Within rVV10, rhombohedral iron tribromide [R-3] ((0001) plane strained biaxially by +1.2%) (remark: without LO-TO splitting) is found to have a highest-frequency Γ mode without LO–TO splitting of 202 cm⁻¹.

Within DFT-LDA, rhombohedral CPbSnTe [R3m] (remark: without LO-TO splitting) is found to have a highest-frequency Γ mode without LO–TO splitting of 556 cm⁻¹.